{"compound": "CoSi3P3", "space_group": "P21", "system": "electrons", "method": "HSE06 with spin–orbit coupling", "peak τ-scaled power factor σS²/τ at 300 K [×10¹⁰ W/(m K² s)]": 20, "peak τ-scaled power factor σS²/τ at 600 K [×10¹⁰ W/(m K² s)]": 43, "peak τ-scaled power factor σS²/τ at 900 K [×10¹⁰ W/(m K² s)]": 56}
{"compound": "AgAsS", "space_group": "Pnma", "method": "r²SCAN", "u_rms(S) along a at 298 K [angstrom]": 0.126, "b-axis RMS displacement of S at 298 K [angstrom]": 0.157, "rms displacement of S along c at 298 K [angstrom]": 0.152}
{"compound": "ordered Sn0.5Ge0.5Te", "space_group": "R3m", "method": "r2SCAN with spin–orbit coupling", "remark": "The undoped crystal's own electrons and holes change the coefficient by 10 μV/K or more up to 10¹⁹ per cm³ at 300 K, up to 10²⁰ at 600 K and up to 10²⁰ at 900 K, and the second set's often at heavier doping and lower temperature too. Those values, of which some even have their sign reversed, hang on the overlap, and on giving electrons and holes the same relaxation time. r2SCAN can close a real gap. HSE06 gives these bands a gap of 0.05 eV", "Seebeck coefficient at zero doping and T = 300 K [μV/K]": -57, "Seebeck coefficient at zero doping and T = 600 K [μV/K]": -85, "Seebeck coefficient at zero doping and T = 900 K [μV/K]": -91}
{"compound": "DyAuPb", "space_group": "F-43m", "system": "holes", "method": "HSE06", "peak τ-scaled power factor σS²/τ at 300 K [×10¹⁰ W/(m K² s)]": 10, "peak τ-scaled power factor σS²/τ at 600 K [×10¹⁰ W/(m K² s)]": 26, "peak τ-scaled power factor σS²/τ at 900 K [×10¹⁰ W/(m K² s)]": 43}